trigonal Sr<sub>2</sub>Au<sub>3</sub>Al<sub>6</sub> (space group P31m), lanthanum dopant on a strontium site, 1 of 6 replaced; r2SCAN+rVV10; density of states within about 0.4 eV of the Fermi level: 0.394 states/eV per atom
AsS (space group C2/m), Sb substituting for S, 1 in 24; optPBE-vdW; density of states within about 0.4 eV of the Fermi level: 0.101 states/eV per atom
rhombohedral W<sub>2</sub>MoSi<sub>5</sub>C<sub>8</sub> (space group R3m), nitrogen dopant on a carbon site (site 7 of 8), with 12.5% nitrogen; r2SCAN+SOC; density of states within about 0.4 eV of the Fermi level: 0.359 states/eV per atom
MoSi2-type Ti2Pd (space group I4/mmm), Bi substituting for Ti, 25% Bi; r²SCAN; density of states within about 0.4 eV of the Fermi level: 0.878 states/eV per atom
trigonal Zr<sub>6</sub>SiSb<sub>2</sub> (space group P31m), neutral antimony on the zirconium site (11-fold site), 27-site supercell; r²SCAN (remark: doubtful: the average over energy may be far from the value at the Fermi level itself, and can even change the other way); density of states within about 0.4 eV of the Fermi level: 0.512 states/eV per atom
Ti2Sn (space group P63/mmc), Sb substituting for Sn, 12.5% Sb; PBEsol; density of states within about 0.4 eV of the Fermi level: 0.951 states/eV per atom
monoclinic TaNb<sub>3</sub>As<sub>2</sub>P<sub>2</sub> (space group C2), sulfur dopant on an arsenic site (site 2 of 2), 1 of 8 replaced; HSE06; density of states within about 0.4 eV of the Fermi level: 0.214 states/eV per atom
cubic Ta<sub>2</sub>Ir<sub>6</sub>B (space group Fm-3m), niobium dopant on a tantalum site, 1 of 8 replaced; r²SCAN; density of states within about 0.4 eV of the Fermi level: 0.517 states/eV per atom
MgLa2Y (space group P4mm), Hf substituting for Y, 1 in 8; TM; density of states within about 0.4 eV of the Fermi level: 1.246 states/eV per atom
Ti4VO8 (space group C2/m), neutral Ti vacancy (site 1 of 3), 26-atom cell; PBEsol; density of states within about 0.4 eV of the Fermi level: 0.415 states/eV per atom; spin polarisation near the Fermi level: 46.23 %; largest spin moment on one atom: 1.063 μB
Nb3GaC2 (space group P63/mmc), Si substituting for Ga, 1 in 8; BEEF-vdW; density of states within about 0.4 eV of the Fermi level: 0.326 states/eV per atom
orthorhombic KNp<sub>2</sub>Se<sub>6</sub> (space group Immm), cesium dopant on a potassium site, 1 of 4 replaced; GAM; density of states within about 0.4 eV of the Fermi level: 1.095 states/eV per atom; spin polarisation near the Fermi level: 90.05 %; net spin moment of the cell: 26 μB; largest spin moment on one atom: 3.645 μB
K2LiNiF6 (space group Fm-3m), Sr substituting for K, 1 in 6; HSE06; density of states within about 0.4 eV of the Fermi level: 0.000 states/eV per atom; net spin moment of the cell: 4 μB; largest spin moment on one atom: 1.790 μB
monoclinic Pd<sub>5</sub>Se<sub>4</sub> (space group P2<sub>1</sub>/c), sulfur dopant on a selenium site (site 1 of 2), 1 of 16 replaced; GAM; density of states within about 0.4 eV of the Fermi level: 0.482 states/eV per atom
monoclinic Rh<sub>6</sub>PtGa (space group C2/m), neutral platinum on the rhodium site (next to 3 Ga, 1 Pt and 8 Rh), 32-site supercell; HSE06; density of states within about 0.4 eV of the Fermi level: 0.797 states/eV per atom
orthorhombic TiPtAu<sub>7</sub> (space group Imm2); r2SCAN+SOC; density of states within about 0.4 eV of the Fermi level: 0.605 states/eV per atom
tetragonal YCoC (space group P4<sub>2</sub>/mmc), nitrogen dopant on a carbon site, 1 of 8 replaced; PBEsol; density of states within about 0.4 eV of the Fermi level: 0.705 states/eV per atom; largest spin moment on one atom: 0.000 μB
TaNbW4 (space group P-1); r2SCAN+rVV10; density of states within about 0.4 eV of the Fermi level: 0.447 states/eV per atom; energy of mixing from TaW2 and NbW2 in the Cmcm structure: 0.533 meV/atom
monoclinic CaNi<sub>3</sub>Sb<sub>2</sub> (space group C2/m); HSE06; density of states within about 0.4 eV of the Fermi level: 0.468 states/eV per atom
In7Sn2 (space group P-31m), Si substituting for Sn, 1 in 6; r²SCAN; density of states within about 0.4 eV of the Fermi level: 0.453 states/eV per atom
tetragonal Y<sub>2</sub>IrNi<sub>3</sub>Ga<sub>4</sub> (space group P-4m2), neutral gallium vacancy (site 1 of 3), 30-site supercell; r²SCAN; density of states within about 0.4 eV of the Fermi level: 0.538 states/eV per atom
cubic Ca<sub>2</sub>PtAu (space group Fm-3m); HSE06; density of states within about 0.4 eV of the Fermi level: 0.390 states/eV per atom
trigonal Ta<sub>3</sub>MoGa<sub>2</sub>C<sub>2</sub> (space group P3m1), lithium dopant on a gallium site (next to 6 Ga and 6 Ta), 1 of 8 replaced; HSEsol; density of states within about 0.4 eV of the Fermi level: 0.307 states/eV per atom
cubic MgIrCuAl (space group F-43m); LDA (remark: doubtful); density of states within about 0.4 eV of the Fermi level: 0.371 states/eV per atom
trigonal Pt<sub>3</sub>Pd<sub>3</sub>Ge<sub>2</sub>Si (space group P3), neutral germanium vacancy (3-fold site), 27-site supercell; r²SCAN; density of states within about 0.4 eV of the Fermi level: 0.339 states/eV per atom
hexagonal Nb<sub>2</sub>Cr<sub>3</sub>Si (space group P6<sub>3</sub>/mmc), neutral chromium vacancy, 36-site supercell; PBEsol; density of states within about 0.4 eV of the Fermi level: 0.727 states/eV per atom
hexagonal Hf<sub>3</sub>Pd<sub>2</sub>Al<sub>3</sub> (space group P-62m); PBEsol; density of states within about 0.4 eV of the Fermi level: 0.578 states/eV per atom
tetragonal LaZn<sub>3</sub>Si (space group I4mm), neutral zinc on the silicon site, 25-site supercell; r²SCAN; density of states within about 0.4 eV of the Fermi level: 0.339 states/eV per atom
orthorhombic Cu<sub>3</sub>Al (space group Immm); PBEsol; density of states within about 0.4 eV of the Fermi level: 0.270 states/eV per atom; shear modulus (Hill average): 46.28 GPa; Young's modulus (Hill average): 126.0 GPa; Poisson's ratio (Hill average): 0.362; longitudinal speed of sound in a polycrystal: 5.325 km/s; transverse speed of sound in a polycrystal: 2.478 km/s [measured: Cu3Al (bcc, Im-3m): Young's modulus 81.4 GPa (polycrystal, 873 K)]
tetragonal Pd<sub>12</sub>GaSb<sub>3</sub> (space group P4/mmm), neutral palladium on the antimony site (site 2 of 2), 32-site supercell; r2SCAN+rVV10; density of states within about 0.4 eV of the Fermi level: 0.543 states/eV per atom
orthorhombic Ag<sub>4</sub>Zn<sub>3</sub> (space group Cmmm), neutral zinc vacancy, 28-site supercell; r2SCAN+D4; density of states within about 0.4 eV of the Fermi level: 0.290 states/eV per atom
Ti3Nb2Ru6Al (space group Pmm2), V substituting for Ti (next to 8 Ru), 1 in 6; r2SCAN+rVV10 (remark: doubtful: the average over energy may be far from the value at the Fermi level itself, and can even change the other way); density of states within about 0.4 eV of the Fermi level: 0.619 states/eV per atom